According to r2SCAN, calcium metatantalate (CaTa2O6) (P2/c) has a density of 7.06 g/cm³, an energy above competing phases of 35 meV/atom and a cohesive energy of 7.15 eV/atom.
According to r2SCAN+rVV10, cesium thallium telluride (CsTlTe2) (I4/mcm) has a volume of 39.4 Å³/atom.
At the r2SCAN level, sodium manganese dioxide (NaMnO2) (Pmmn) (element: Na) shows an energy above rivals once emptied of Na of 175 meV per atom.
According to r2SCAN, monoclinic bismuth manganite (C2/c) has a density of 8.50 g/cm³, an energy above competing phases of 34 meV/atom, a cohesive energy of 4.48 eV/atom and a states at Fermi level of 0.03 per eV per atom. When BiMnO3 (perovskite) is measured, the density is 8.43 g/cm³ (from unit-cell volume).
According to r2SCAN, kiddcreekite (Cu6S8SnW) has a density of 4.66 g/cm³, an energy above competing phases of 136 meV/atom and a cohesive energy of 3.99 eV/atom. In the lab, Cu6S8SnW (F-43m) shows a density of 4.917 g/cm³ (cubic, calculated from X-ray cell).
According to r2SCAN+rVV10, sodium hexabromoplatinate(IV) (Na2PtBr6) (P-31m) has a formation energy of -0.90 eV/atom. When Na2PtBr6 (phase not stated) is measured, the formation enthalpy is -221.8 kcal/mol (298 K).
At the r2SCAN+rVV10 level, FFeNiO2 (Pnma) shows a net magnetic moment of 0.60 μB/atom.
According to HSE06, mercury tin sulfide (Hg2SnS4) (I-4) has a calculated least direct gap of 1.68 eV.
According to HSE06, P4RuSi2 (Cm) has a calculated band gap of 1.56 eV.
At the r2SCAN+rVV10 level, SrPdCl4 (I4/mcm) shows a density of 3.72 g/cm³, an energy above competing phases of 34 meV/atom and a cohesive energy of 3.73 eV/atom.
At the r2SCAN level, CALYO (CaYAlO4) (I4mm) shows a density of 4.68 g/cm³, an energy above competing phases of 16 meV/atom and a cohesive energy of 6.52 eV/atom.
According to HSE06, lutetium oxyhydride (LuHO) (P4/nmm) has a calculated band gap of 3.08 eV.
At the r2SCAN level, strontium manganese molybdenum oxide (Sr2MnMoO6) (I4/m) shows a formation energy of -2.68 eV/atom.
At the r2SCAN level, iron copper nitride (Fe12CuN4) (Im-3) shows a density of 7.12 g/cm³, an energy above competing phases of 93 meV/atom, a cohesive energy of 4.64 eV/atom and a states at Fermi level of 0.38 per eV per atom.
At the r2SCAN level, yttrium hafnium fluoride (YHfF7) (Cmcm) shows a density of 5.04 g/cm³, an energy above competing phases of 23 meV/atom and a cohesive energy of 6.08 eV/atom.
According to r2SCAN, WO2 (P21) has a formation energy of -2.10 eV/atom. Experimentally, WO2 (P21/c) has a formation enthalpy of -587 kJ/mol, or -2.03 eV/atom.
According to r2SCAN+rVV10, F3Hg3O2Tl (Cmc2_1) has a net magnetic moment of 0.00 μB/atom.
According to r2SCAN, CaSnSiO5 (C2/c) has a net magnetic moment of 0.00 μB/atom.
At the r2SCAN+rVV10 level, monoclinic chromium triiodide (remark: the magnetic order is undecided) shows a net magnetic moment of 0.75 μB/atom. When CrI3 (hexagonal) is measured, the saturation moment per atom is 0.775 μB.
According to r2SCAN, Mn2PdF6 (P-31m) has a net magnetic moment of 0.89 μB/atom.
According to r2SCAN+U, sodium nickel oxide (NaNi3O6) (C2/m) (remark: the magnetic order is undecided) has a net magnetic moment of 0.10 μB/atom.
At the PBE level, beta-tin monosulfide shows a net magnetic moment of 0.00 μB/atom.
At the HSE06 level, CsBF4 (I41/amd) shows a calculated band gap of 10.19 eV.
At the r2SCAN level, CCsO4Pb (P1) shows a formation energy of -1.50 eV/atom.